DFT results

rutile SnO₂ (No. 136), As dopant on a Sn site, q = +1
functional: DFT (r2SCAN)
remark: such values missed their lab check, which had only other elements
initial-state Sn 3d core-level binding-energy shift relative to the perfect crystal, averaged over 2 atoms 3.2 Å from the defect center: 0.58 eV
initial-state Sn 3d core-level binding-energy shift relative to the perfect crystal, averaged over 3 atoms 3.7 Å from the defect center: 0.38 eV